hexagonal HfVN2 (space group P-6m2), (0001) biaxial strain, ε = +1.2% by PBEsol => average volume per atom 10 Å^3/atom
B2 NiAl, (110) biaxial strain, ε = -0.8% by PBEsol (remark: without LO-TO splitting) => highest-frequency Γ mode without LO–TO splitting 319 cm⁻¹